SnSbO4 (Cmmm, no. 65) by DFT (r2SCAN) => phonon cutoff frequency 725 cm-1, arithmetic mean of the phonon frequencies 335 cm-1, Debye temperature from the mean phonon frequency 644 K, width of the largest phonon bandgap 0 cm-1, zero-point vibrational energy 62.4 meV/atom, c_v at 298 K 0.386 J/g·K
Zr2CN (P4/mmm) by DFT (r2SCAN) => phonon cutoff frequency 658 cm-1, arithmetic mean of the phonon frequencies 354 cm-1, Debye temperature from the mean phonon frequency 679 K, width of the largest phonon bandgap 115 cm-1, zero-point vibrational energy 65.8 meV/atom, c_v at 298 K 0.369 J/g·K
Pb2Sb2O7 (Ima2) by DFT (r2SCAN) => phonon cutoff frequency 771 cm-1, ω_LO,max at Γ 758 cm-1, arithmetic mean of the phonon frequencies 317 cm-1, Debye temperature from the mean phonon frequency 609 K, width of the largest phonon bandgap 29 cm-1, zero-point vibrational energy 59.0 meV/atom
Cs3MnCl5 (I4/mcm) by r²SCAN+U+rVV10 => phonon cutoff frequency 323 cm-1, ω_LO,max at Γ 323 cm-1, arithmetic mean of the phonon frequencies 111 cm-1, Debye temperature from the mean phonon frequency 212 K, width of the largest phonon bandgap 128 cm-1, zero-point vibrational energy 20.6 meV/atom
Co7Ir (Fm-3m) by DFT (r2SCAN) => phonon cutoff frequency 281 cm-1, arithmetic mean of the phonon frequencies 193 cm-1, Debye temperature from the mean phonon frequency 370 K, width of the largest phonon bandgap 0 cm-1, zero-point vibrational energy 35.9 meV/atom, c_v at 298 K 0.306 J/g·K
BaSr2CoO5 (I4/mcm, no. 140) by r²SCAN+U => phonon cutoff frequency 738 cm-1, arithmetic mean of the phonon frequencies 265 cm-1, Debye temperature from the mean phonon frequency 509 K, width of the largest phonon bandgap 241 cm-1, zero-point vibrational energy 49.3 meV/atom, c_v at 298 K 0.422 J/g·K
CaFe4Al8 (I4/mmm, no. 139) by DFT (r2SCAN) => phonon cutoff frequency 393 cm-1, arithmetic mean of the phonon frequencies 247 cm-1, Debye temperature from the mean phonon frequency 474 K, width of the largest phonon bandgap 0 cm-1, zero-point vibrational energy 46.0 meV/atom, c_v at 298 K 0.597 J/g·K
Rb2CuCl3 (Pnma, no. 62) by r²SCAN+rVV10 => phonon cutoff frequency 236 cm-1, ω_LO,max at Γ 236 cm-1, arithmetic mean of the phonon frequencies 117 cm-1, Debye temperature from the mean phonon frequency 225 K, width of the largest phonon bandgap 9 cm-1, zero-point vibrational energy 21.8 meV/atom
LaB2C2 (P4/mbm, no. 127) by DFT (r2SCAN) => phonon cutoff frequency 1284 cm-1, arithmetic mean of the phonon frequencies 573 cm-1, Debye temperature from the mean phonon frequency 1099 K, width of the largest phonon bandgap 98 cm-1, zero-point vibrational energy 106.6 meV/atom, c_v at 298 K 0.388 J/g·K
La3TaO7 (P-1, no. 2) by DFT (r2SCAN) => phonon cutoff frequency 832 cm-1, arithmetic mean of the phonon frequencies 297 cm-1, Debye temperature from the mean phonon frequency 569 K, width of the largest phonon bandgap 43 cm-1, zero-point vibrational energy 55.2 meV/atom, c_v at 298 K 0.318 J/g·K
YAM (YAM) by DFT (r2SCAN) => phonon cutoff frequency 926 cm-1, ω_LO,max at Γ 926 cm-1, arithmetic mean of the phonon frequencies 378 cm-1, Debye temperature from the mean phonon frequency 724 K, width of the largest phonon bandgap 116 cm-1, zero-point vibrational energy 70.2 meV/atom
Eu4OBr6 (P63mc, no. 186) by r²SCAN+rVV10 => phonon cutoff frequency 380 cm-1, ω_LO,max at Γ 380 cm-1, arithmetic mean of the phonon frequencies 117 cm-1, Debye temperature from the mean phonon frequency 225 K, width of the largest phonon bandgap 188 cm-1, zero-point vibrational energy 21.8 meV/atom
Si(SO4)2 (C2/m, no. 12) by r²SCAN+rVV10 => phonon cutoff frequency 1449 cm-1, ω_LO,max at Γ 1448 cm-1, arithmetic mean of the phonon frequencies 567 cm-1, Debye temperature from the mean phonon frequency 1088 K, width of the largest phonon bandgap 165 cm-1, zero-point vibrational energy 105.5 meV/atom
MoBr3 (molybdenum tribromide) (P63/mcm, no. 193) by r²SCAN+U+rVV10 => phonon cutoff frequency 265 cm-1, ω_LO,max at Γ 261 cm-1, arithmetic mean of the phonon frequencies 134 cm-1, Debye temperature from the mean phonon frequency 258 K, width of the largest phonon bandgap 13 cm-1, zero-point vibrational energy 25.0 meV/atom
KNaThF6 (P-3, no. 147) by DFT (r2SCAN) => phonon cutoff frequency 482 cm-1, ω_LO,max at Γ 482 cm-1, arithmetic mean of the phonon frequencies 222 cm-1, Debye temperature from the mean phonon frequency 426 K, width of the largest phonon bandgap 8 cm-1, zero-point vibrational energy 41.3 meV/atom
PdB2O4 (I-42d, no. 122) by DFT (r2SCAN) => phonon cutoff frequency 1187 cm-1, ω_LO,max at Γ 1181 cm-1, arithmetic mean of the phonon frequencies 624 cm-1, Debye temperature from the mean phonon frequency 1198 K, width of the largest phonon bandgap 0 cm-1, zero-point vibrational energy 116.1 meV/atom
Sr2TaN3 (C2/c) by DFT (r2SCAN) => phonon cutoff frequency 965 cm-1, ω_LO,max at Γ 965 cm-1, arithmetic mean of the phonon frequencies 302 cm-1, Debye temperature from the mean phonon frequency 579 K, width of the largest phonon bandgap 166 cm-1, zero-point vibrational energy 56.2 meV/atom
δ-aluminum hydroxide by DFT (r2SCAN) => phonon cutoff frequency 3614 cm-1, ω_LO,max at Γ 3614 cm-1, arithmetic mean of the phonon frequencies 1014 cm-1, Debye temperature from the mean phonon frequency 1946 K, width of the largest phonon bandgap 1909 cm-1, zero-point vibrational energy 188.6 meV/atom
Mg2FeSbO6 (R3, no. 146) by r²SCAN+U => phonon cutoff frequency 734 cm-1, ω_LO,max at Γ 727 cm-1, arithmetic mean of the phonon frequencies 392 cm-1, Debye temperature from the mean phonon frequency 752 K, width of the largest phonon bandgap 53 cm-1, zero-point vibrational energy 72.9 meV/atom
FeTiO3 (iron(II) titanate) (Cc, no. 9) by r²SCAN+U => phonon cutoff frequency 759 cm-1, ω_LO,max at Γ 759 cm-1, arithmetic mean of the phonon frequencies 356 cm-1, Debye temperature from the mean phonon frequency 683 K, width of the largest phonon bandgap 60 cm-1, zero-point vibrational energy 66.3 meV/atom
BaScSe2F (P4/mmm, no. 123) by DFT (r2SCAN) => phonon cutoff frequency 456 cm-1, ω_LO,max at Γ 438 cm-1, arithmetic mean of the phonon frequencies 159 cm-1, Debye temperature from the mean phonon frequency 304 K, width of the largest phonon bandgap 24 cm-1, zero-point vibrational energy 29.5 meV/atom
BaNi(SeO3)2 (C2/c) by r²SCAN+U => phonon cutoff frequency 846 cm-1, arithmetic mean of the phonon frequencies 336 cm-1, Debye temperature from the mean phonon frequency 644 K, width of the largest phonon bandgap 169 cm-1, zero-point vibrational energy 62.4 meV/atom, c_v at 298 K 0.430 J/g·K
Hf2ZrPd4Sb4 (I-42m, no. 121) by DFT (r2SCAN) => phonon cutoff frequency 219 cm-1, ω_LO,max at Γ 219 cm-1, arithmetic mean of the phonon frequencies 141 cm-1, Debye temperature from the mean phonon frequency 271 K, width of the largest phonon bandgap 0 cm-1, zero-point vibrational energy 26.3 meV/atom
LiNO2·H2O (P21/c, no. 14) by r²SCAN+rVV10 => phonon cutoff frequency 3472 cm-1, ω_LO,max at Γ 3472 cm-1, arithmetic mean of the phonon frequencies 821 cm-1, Debye temperature from the mean phonon frequency 1576 K, width of the largest phonon bandgap 1598 cm-1, zero-point vibrational energy 152.7 meV/atom
Hf(AsO4)F (C2/m, no. 12) by DFT (r2SCAN) => phonon cutoff frequency 1056 cm-1, ω_LO,max at Γ 1056 cm-1, arithmetic mean of the phonon frequencies 393 cm-1, Debye temperature from the mean phonon frequency 753 K, width of the largest phonon bandgap 164 cm-1, zero-point vibrational energy 73.0 meV/atom
LaPtAl (Pnma, no. 62) by DFT (r2SCAN) => phonon cutoff frequency 271 cm-1, arithmetic mean of the phonon frequencies 140 cm-1, Debye temperature from the mean phonon frequency 269 K, width of the largest phonon bandgap 79 cm-1, zero-point vibrational energy 26.0 meV/atom, c_v at 298 K 0.198 J/g·K
Y2MnScS6 (P21/c) by DFT (r2SCAN) (remark: may be too low, without LO-TO splitting) => phonon cutoff frequency 370 cm-1
BaCoRhO6 (P1, no. 1) by r²SCAN+U (remark: may be too low, without LO-TO splitting) => phonon cutoff frequency 681 cm-1
ordered InSb0.25As0.75 (P-43m, no. 215) by r²SCAN+rVV10 (remark: may be too low, without LO-TO splitting) => phonon cutoff frequency 219 cm-1
Mg30MnFeO32 (Pmmm) by r²SCAN+U => phonon cutoff frequency 695 cm-1, ω_LO,max at Γ 693 cm-1, arithmetic mean of the phonon frequencies 392 cm-1, Debye temperature from the mean phonon frequency 752 K, width of the largest phonon bandgap 0 cm-1, zero-point vibrational energy 72.9 meV/atom
MnTaMoO6 (P42nm) by r²SCAN+U => phonon cutoff frequency 847 cm-1, arithmetic mean of the phonon frequencies 358 cm-1, Debye temperature from the mean phonon frequency 686 K, width of the largest phonon bandgap 35 cm-1, zero-point vibrational energy 66.5 meV/atom, c_v at 298 K 0.402 J/g·K
zinc-blende indium phosphide by r²SCAN+rVV10 => phonon cutoff frequency 346 cm-1, ω_LO,max at Γ 342 cm-1, arithmetic mean of the phonon frequencies 208 cm-1, Debye temperature from the mean phonon frequency 398 K, width of the largest phonon bandgap 121 cm-1, zero-point vibrational energy 38.6 meV/atom; vs experiment: zone-centre LO phonon = 345 cm⁻¹ (bulk reference value), Debye temperature = 321 K (zincblende, 300 K)